Sn2Si in Imma, Al substituting for Sn (next to 4 Sn), 1 in 20 / r²SCAN / substitution energy E_sub: 0.11 eV
MoNiP in P-62m, Sb substituting for P (3-fold site), 1 in 9 / PET-OMAD-S (machine-learned potential) / substitution energy E_sub: 2.98 eV
InAl2N3 in Cm, monoclinic, O_N center (site 2 of 6), substituted fraction x = 1/18 / GGA-PBEsol / substitution energy E_sub: -1.70 eV
KAu5 in P6/mmm, Rb substituting for K, 1 in 6 / PET-MAD-S 1.6 (machine-learned potential) / substitution energy E_sub: 0.22 eV
HfZrO4 in P-4m2, tetragonal, Sc_Hf center, substituted fraction x = 1/4 / GGA-PBE (remark: doubtful: it includes the strain energy of another functional's geometry) / substitution energy E_sub: 2.55 eV
Cd2STe in P3m1, In substituting for Cd (next to 3 S and 1 Te), under +3% of biaxial strain in the (0001) plane (on the ordered crystal's own axes), 1 in 18 / MACE-MPA-0 (machine-learned potential) / substitution energy E_sub: 0.47 eV
anatase-type ZrO2, Ti_Zr center, substituted fraction x = 1/10 / SevenNet-l3i5 (machine-learned potential) / substitution energy E_sub: 1.09 eV
PtS2 in P-3m1, Cl substituting for S, under -0.8% of biaxial strain in the (0001) plane, 1 in 18 / GGA-PBEsol (remark: doubtful: it includes the strain energy of another functional's geometry) / substitution energy E_sub: 0.59 eV
fcc Ru, Co_Ru center, substituted fraction x = 1/27 / GGA-PBEsol / substitution energy E_sub: 0.26 eV
SnSi11 in P3m1, trigonal, P_Si center (site 7 of 11), substituted fraction x = 1/44 / GGA-PBEsol (remark: doubtful: it includes the strain energy of another functional's geometry) / substitution energy E_sub: 0.22 eV
monazite-type SrCrO4, Y_Sr center, substituted fraction x = 1/4 / GGA-PBEsol / substitution energy E_sub: -0.71 eV
Li5NCl2 in R-3m, O substituting for N, 1 in 4 / SCAN (remark: doubtful: it includes the strain energy of another functional's geometry) / substitution energy E_sub: -1.90 eV
TiSiC2 in Cm, monoclinic, N_C center (site 3 of 10), substituted fraction x = 1/20 / PET-OMat-S (machine-learned potential) / substitution energy E_sub: -3.06 eV
TaW5Mo2 in Pm, monoclinic, Bi_W center (next to 2 Mo and 6 W), substituted fraction x = 1/20 / PET-OMat-S (machine-learned potential) / substitution energy E_sub: 3.53 eV
hexagonal GeSb4Te7, P_Te center (site 3 of 4), substituted fraction x = 1/21 / LDA / substitution energy E_sub: 0.92 eV
Ni3Cu3Sb2 in P-4m2, tetragonal, Bi_Sb center (next to 8 Cu and 4 Ni), substituted fraction x = 1/8 / GGA-PBEsol / substitution energy E_sub: 1.01 eV
CaPd2Ge2 in I4/mmm, Hf substituting for Ca, 1 in 5 / GGA-PBEsol / substitution energy E_sub: 1.38 eV
ZrTiH2 in Pmmm, orthorhombic, W_Ti center, substituted fraction x = 1/8 / GGA-PBE (remark: doubtful: it includes the strain energy of another functional's geometry) / substitution energy E_sub: 1.38 eV
GeSi7 in Amm2, orthorhombic, As_Ge center, substituted fraction x = 1/4 / LDA (remark: doubtful: it includes the strain energy of another functional's geometry) / substitution energy E_sub: 0.23 eV
L12 PtCu3, Zn_Pt center, substituted fraction x = 1/8 / optB86b-vdW (remark: doubtful: it includes the strain energy of another functional's geometry) / substitution energy E_sub: 0.05 eV
AlB6N7 in R3, C substituting for N (site 2 of 3), 1 in 28 / r²SCAN (remark: doubtful: it includes the strain energy of another functional's geometry) / substitution energy E_sub: 4.32 eV
SnGe in P3m1, Mn substituting for Sn, 1 in 18 / SevenNet-0 (machine-learned potential) / substitution energy E_sub: 0.98 eV
WCrSi4 in C2/m, Mn substituting for Cr, 1 in 6 / r²SCAN (remark: doubtful: it includes the strain energy of another functional's geometry) / substitution energy E_sub: 0.39 eV
Al2SeS in R3m, rhombohedral, Pb_Al center (next to 1 Al and 3 Se), substituted fraction x = 1/14 / MACE-MPA-0 (machine-learned potential) (remark: doubtful: it includes the strain energy of another functional's geometry) / substitution energy E_sub: 1.35 eV
TiSnS4 in P2/m, Ga substituting for Sn, 1 in 4 / GGA-PBE (remark: doubtful: it includes the strain energy of another functional's geometry) / substitution energy E_sub: -0.07 eV
NaHF2 in R-3m, rhombohedral, Pt_Na center, substituted fraction x = 1/8 / MACE-MPA-0 (machine-learned potential) / substitution energy E_sub: 6.97 eV
ZrGeTe4 in Cmc2_1, orthorhombic, Sb_Te center (site 1 of 4), substituted fraction x = 1/24 / r2SCAN+D3(BJ)-ATM / substitution energy E_sub: 0.96 eV
Ga3P2As in P3m1, trigonal, Sn_Ga center (next to 4 P), substituted fraction x = 1/12 / GGA-PBEsol (remark: doubtful) / substitution energy E_sub: 1.52 eV
Ag6AlSn in Pmm2, Cu substituting for Ag (site 4 of 4), 1 in 24 / GGA-PBE / substitution energy E_sub: 0.19 eV
Mo in Im-3m, W substituting for Mo, 1 in 32 / PET-MAD-S 1.6 (machine-learned potential) / substitution energy E_sub: 0.00 eV
MoReS2Te2 in Imm2, orthorhombic, As_S center (next to 2 Mo and 1 Re), substituted fraction x = 1/8 / GGA-PBEsol / substitution energy E_sub: 1.46 eV
InCu7O4 in C2/m, monoclinic, F_O center (3-fold site), substituted fraction x = 1/8 / r²SCAN / substitution energy E_sub: 0.12 eV